Compound  Symmetry  System  Functional  Surface energy [J/m²]
GeSiTi (001) surface  #13  film thickness 8.6 Å  DFT (PBEsol)  1.9
CePtSi2 (001) surface  #63  film thickness 6.4 Å  DFT (PBE)  1.3